Computed values

Task: estimate the isotropic Eliashberg theory in PBEsol result for Nb4InC2 (Cmcm).
Answer: superconducting critical temperature T_c from the isotropic Eliashberg equations 1.8 K

Task: estimate the r²SCAN+rVV10, from the optical spectrum result for Y4HgTe3 (Cmmm).
Answer: Drude plasma frequency 2.56 eV

Task: estimate the phonons at Γ and the response to a field (r²SCAN) result for MgHg2Se3 (Imm2) (temperature: 900, bands: hse06, carriers: electrons, doping: 19).
Answer: DC dielectric constant specified in the AMSET settings 16.4 and effective phonon energy for polar optical scattering 16 meV

Task: estimate the r2SCAN result for AgMg2GaS4 (Pmn21).
Answer: calculated density 3.32 g/cc, E_hull (compound itself excluded from the hull) 11 meV atom⁻¹ and cohesive energy per atom 3.76 eV/atom